Within PBEsol, AuKS2 (Pmmm, #47) is found to have a density of 4.83 g/cm³.
Within r2SCAN, Cs2NiGeBr6 (P-3m1) is found to have a density of 4.36 g/cm³, an energy above competing phases of 26 meV/atom and a cohesive energy of 3.02 eV/atom.
Ba3P4 (Fdd2, #43) was studied in r2SCAN, where its density equals 4.18 g/cm³, its energy above competing phases equals -34 meV/atom and its cohesive energy equals 3.98 eV/atom.
B13NSi (R3m, #160) was studied in PBE, where its density equals 2.41 g/cm³, its energy above competing phases equals 198 meV/atom and its cohesive energy equals 6.05 eV/atom.